Simulation summary

Within transition-state theory on HSE06-D3(BJ)//r2SCAN+rVV10, the reaction O-SiMe2Cl* + O3 → O-SiMeCl(OOOMe)* (oxidant's insertion; following O-H* + SiMe2Cl2 → O-SiMe2Cl* + HCl; the grafted Si is bonded to one O of the surface) on α-cristobalite SiO$_2$(101) with 4.9 single Si-OH groups per nm² (surface cell area 1.63 nm²) (remark: not checked against measurements; one determinant describes ozone poorly) is found to have a log10(rate/s⁻¹) per free site from the gas at 1 Torr, 100 °C of -14.5, a log10(rate/s⁻¹) per free site from the gas at 1 Torr, 200 °C of -11.2, a log10(rate/s⁻¹) per free site from the gas at 1 Torr, 300 °C of -9.0 and a log10(rate/s⁻¹) per free site from the gas at 1 Torr, 400 °C of -7.4.